DFT results

compound  space group  functional  computed band gap [eV]
CaSrBa₂Te₄  P2/m, No. 10  r2SCAN+rVV10  1.8
lutetium oxybromide  P4/nmm, No. 129  DFT-HSE06  5.5
Fe₁₂Lu₂P₇  P6̄, No. 174  DFT-r2SCAN  0.0
Fr2NbNiS4  Fddd  r2SCAN+rVV10  0.6